With DFT-PBEsol, we obtain for Mg diffusion along the Σ17 (410)[001] symmetric tilt grain boundary in fcc Cu (remark: the same calculation in r2SCAN missed its lab check; may depend on the cell's width) a diffusion barrier of the Mg interstitial or interstitialcy along [001] of 1.13 eV and a diffusion barrier of the Mg interstitial or interstitialcy along [1-40] of 2.17 eV.